Q: What does DD-r²SCAN give for Ti on Hf's site in HfO2 [Pca21] (net spin 1 μB at charge -1 and 2 μB at charge -2) (remark: such values missed their lab check)?
A: The emission width at 0 K (hole capture at charge -2) is 0.58 eV.